Calculated properties

## Cs2H4AsPO8 (C2)
DFT-PBEsol results
excess enthalpy over a mechanical mixture of Fdd2 CsH₂PO₄ and Fdd2 CsH₂AsO₄: 0.833 meV atom⁻¹